r²SCAN gives C3In3Sc2V4 (C2/c) a heat of formation of -0.55 eV atom⁻¹.